Simulation summary

Formula & Space group & Case & Theory & Remark & Result & measured \\
\hline
Hf4VC5 & - & (001) film, about 11 Å thick ({100} on the underlying cubic axes), with B for the outermost C & mBEEF & - & work function 4.95 eV & - \\
triclinic Sr3Pd4Sn7 & P-1 & substitutional Ag on the Pd site (5-fold site), 1/8 substitution & PBEsol & - & substitution energy 1.00 eV & - \\
rhombohedral Au2CuZn4(0001) & R-3m & 20.4 Å thick & HSE06 & - & density of states within about 0.2 eV of the Fermi level 0.223 states/eV per atom & - \\
monoclinic Ge2TeSSe2 & P21 & - & rev-vdW-DF2 & - & energy of formation -0.18 eV per atom & - \\
tetragonal U2Ni2Sn(1 0 0) & P4/mbm & 6.7 Å thick & PBEsol & - & work function 3.51 eV & - \\
2H-YCuO2 & P63/mmc & substitutional Hg on the Cu site, 1/8 substitution & HSEsol & - & computed widest gap near the Fermi level 1.426 eV; computed gap between filled and empty levels 1.040 eV; net spin moment of the cell 1 μB; largest spin moment on one atom 0.201 μB & undoped YCuO2 (phase not stated): optical gap = 3.5 eV \\
trigonal Hf3ZrBi2P2(11-20) & P3m1 & 3.8 Å thick & HSE06 & doubtful & density of states within about 0.2 eV of the Fermi level 0.406 states/eV per atom & - \\
tetragonal Sc4CPb2 & I4/mmm & - & PBEsol & doubtful: it relaxed to a cell whose proportions differ from the given one's by over 8% & volume 21.0 Å³ per atom & - \\
monoclinic HfSTe & Pm & two-dimensional crystal, layer count 2 & HSE06+D3(BJ) & - & work function 5.00 eV & - \\
orthorhombic La3Pt4Ge4 & Immm & neutral vacant Ge site (3-fold site), 33 atoms per supercell & HSE06 & - & density of states within about 0.4 eV of the Fermi level 0.503 states/eV per atom & - \\
trigonal Mg2CdZn3S6 & P31m & - & HSE06 & - & computed band gap 3.43 eV & - \\
Ba2Cd2Se3SO16 & P1 & - & r2SCAN & - & volume 14.4 Å³ per atom & - \\
hexagonal ZrTa2 & P63/mmc & substitutional Hf on the Ta site (6-fold site), 1/24 substitution & PBEsol & - & density of states within about 0.4 eV of the Fermi level 1.349 states/eV per atom & - \\
rhombohedral Al3GaSbAs3 & R3m & - & PBEsol & - & volume 24.4 Å³ per atom & - \\
tetragonal Cs2YbCl4(1 0 0) & I4/mmm & 5.3 Å thick & HISS & doubtful: it includes the strain energy of another functional's geometry & surface energy 0.15 J/m² & - \\
triclinic AgAu3O4 & P-1 & - & MACE-MPA-0 (machine-learned potential) & - & bulk modulus 57 GPa & - \\
chalcopyrite CuAlTe2 & - & substitutional Ni on the Cu site, 1/8 substitution & HSE06 & - & net spin moment of the cell 1 μB; largest spin moment on one atom 0.921 μB & - \\
monoclinic Si6GeSn5 & Cm & neutral Ge-on-Sn antisite defect (site 3 of 5), 36 atoms per supercell & HSE06 & - & density of states within about 0.4 eV of the Fermi level 0.053 states/eV per atom & - \\
Hf2ZrMo3N6 & P-62m & (10-10) surface, 8.8 Å film & HSE06 & - & work function 4.17 eV & - \\
D022 NbPd3 & I4/mmm & Sr substituting for Nb, 1 in 9 & PET-OMat-S (machine-learned potential) & - & substitution energy 0.58 eV & - \\
orthorhombic MgCd2ZnO4 & Cmmm & - & PBEsol & - & volume 11.8 Å³ per atom & - \\
rhombohedral HfZrTaSe6 & R3 & - & MS-B86bl & doubtful: it includes the strain energy of another functional's geometry & energy of formation -1.08 eV per atom & - \\
orthorhombic NaO(0 1 0) & Immm & 12.1 Å thick & HSEsol & - & computed smallest direct gap 3.001 eV & - \\
Zr3HfTi2Ge2P & Amm2 & - & r2SCAN & - & density 7.391 g/cm³; mean distance to the nearest neighbour 2.666 Å; lattice constant a 3.744 Å; lattice constant b 12.23 Å; lattice constant c 7.106 Å; mean distance from Ti to its 12 nearest neighbours 2.926 Å & - \\
cubic Ti3Ni & Pm-3n & substitutional Mo on the Ti site, 1/24 substitution & r2SCAN+SOC & doubtful: it includes the strain energy of another functional's geometry & substitution energy -0.26 eV & - \\
orthorhombic Tl2SnTe5 & Fmmm & substitutional Bi on the Te site (4-fold site), 1/20 substitution & vdW-DF3-opt1 & doubtful: it includes the strain energy of another functional's geometry & substitution energy -0.04 eV & - \\
tetragonal TiPt6Ga & P4/mmm & - & r2SCAN & - & lattice constant a 3.918 Å; lattice constant c 7.830 Å; density 17.79 g/cm³; mean distance to the nearest neighbour 2.752 Å; mean distance from Ga to its 12 nearest neighbours 2.786 Å & - \\
TaCuZn2 & - & (110) film, about 8 Å thick & PBEsol & - & lattice constant a 3.948 Å; lattice constant b 7.153 Å; mean distance to the nearest neighbour 2.558 Å; height between the outermost atoms 5.928 Å & - \\
hexagonal VFeSb & P63/mmc & - & PBEsol & - & volume 14.1 Å³ per atom & - \\
RbAgS3 & - & (001) film, about 10 Å thick (on the ordered crystal's own axes) & PBEsol & - & ionization potential 4.62 eV & - \\
orthorhombic TiNbMo14 & Cmmm & - & optB88-vdW & - & density of states within about 0.4 eV of the Fermi level 0.590 states/eV per atom & - \\
tetragonal Sr2Ti2As2OF2(1 0 0) & I4/mmm & 8.0 Å thick & MS0 & - & ionization potential 2.64 eV & - \\